DFT results

bare Mo(110), reaction CH3S* → CH3* + S* at a full inhibitor layer of methanethiol (bound by MeSH → CH3S* + ½ H2; 7.8 per nm²), 1.54 nm² cell | r2SCAN+rVV10 | Bader partial charge on the reacting Mo atom in the transition-state structure 0.17 e | Bader partial charge on the reacting C atom in the transition-state structure -0.19 e | Bader partial charge on the reacting S atom in the transition-state structure -0.67 e
bare (110) face of tungsten, reaction Mo(cht)(CO)3 → Mo(cht)(CO)2* + CO* (Mo(cht)(CO)3 = tricarbonyl(cycloheptatriene)molybdenum), 1.13 nm² supercell | r2SCAN+rVV10 | Bader partial charge on the reacting Mo atom in the transition-state structure 1.05 e | Bader partial charge on the reacting C atom in the transition-state structure 0.13 e